Simulation summary

wurtzite aluminium nitride [P6₃mc], Be(Al)-V(Al) associate, charge -1, spin 3/2, about Cs symmetry, nucleus: Al with 4 N at 1.87 to 1.91 Å, 1.87 Å from the atom with the most spin, mean of 2 alike by r²SCAN on HSE06 geometries (remark: a state with opposed spins is lower; the ground state is unsure; the sign means little, as η is near 1) => ²⁷Al quadrupolar coupling constant 4.59 MHz
alpha-Al2O3 [R-3c], Hf on Al's site next to Hf on Al's site, charge 0, spin 1, about Ci symmetry, nucleus: Al with 6 O at 1.83 to 1.99 Å, 2.9 Å from the atom with the most spin, mean of 2 alike by DD-PBE0 on HSE06 geometries (remark: the ground state is unsure) => ²⁷Al quadrupolar coupling constant 2.31 MHz, atomic spin population (Voronoi partitioning) 0.003 electrons